Calculations on the (31-1) surface of monoclinic C3 Tb2 W2 (space group C2/m, monoclinic) with DFT (r2SCAN) yield a work function φ of 3.49 eV.
Calculations on orthorhombic Ba1 Pd2 Sn1 (space group Pmmn, orthorhombic) with r2SCAN+rVV10 yield a volume per atom of 25.4 Å^3/atom.
Calculations on tetragonal Co1 Ir3 (space group I4/mmm, tetragonal) with DFT (r2SCAN) yield a net magnetic moment μ of 0.66 μB per atom.
With DFT (r2SCAN), we obtain for the (100) surface of L12 Mn3Ge (space group Pm-3m, cubic) a surface formation energy of 1.53 J m-2.
Calculations on orthorhombic Fe1 Ge4 Sm2 (space group Amm2, orthorhombic) with DFT (r2SCAN) yield a volume per atom of 20.5 Å^3/atom.
Calculations on tetragonal B1 Nb1 O4 (space group I41/amd, tetragonal) with DD-r2SCANH with spin-orbit coupling yield a calculated E_gap of 4.72 eV.
With r2SCAN+U, we obtain for CaV3O7 (space group Pnma) (remark: the magnetic order is undecided) a net magnetic moment μ of 0.00 μB per atom.
Calculations on triclinic Hf2 Mo1 O6 (space group P-1, triclinic) with PBEsol+DMFT at 600 K yield a spectral weight on magnetic ions normalised to the total at the poorer edge of the DMFT energy gap, assigned 0 if there is no gap or a broad band sets it of 76 %.
With DFT (r2SCAN), we obtain for the (021) surface of orthorhombic O1 Zn2 Zr4 (space group Pbam, orthorhombic) a work function φ of 3.54 eV.
Calculations on the (331) surface of half-Heusler ScRhTe with r2SCAN+rVV10 (remark: may be polar) yield a surface formation energy of 1.49 J m-2.
With DFT (r2SCAN), we obtain for the (131) surface of orthorhombic B1 Co1 Fe1 (space group Fmmm, orthorhombic) a work function φ of 4.94 eV.
Calculations on tetragonal Al1 Na1 S2 (space group I-42d, tetragonal) with diffusion Monte Carlo on cohesion (with LDA's fixed nodes, against r2SCAN+rVV10) yield a DMC correction to the cohesive energy of -0.08 eV atom⁻¹.
Calculations on olivine-type CaMgGeO4 with DFT (r2SCAN) yield an incompressibility of 105 GPa.
With DFT (r2SCAN), we obtain for tetragonal O9 Sr1 V4 (space group P4/n, tetragonal) a largest local moment of 0.68 μB, a magnetisation μ_0M of 0.00 T and an energy gain of the FM state over the most stable alternative spin configuration of -5 meV per magnetic atom.
With r2SCAN+rVV10, we obtain for monoclinic Sn5 Te6 (space group C2/m, monoclinic) a net magnetic moment μ of 0.00 μB per atom.
With r2SCAN+U, we obtain for rhombohedral La4 Mg1 Mo2 O12 (space group R-3, rhombohedral) a largest local moment of 0.53 μB, a magnetisation μ_0M of 0.00 T and an energy gain of the FM state over the most stable alternative spin configuration of -5 meV per magnetic atom.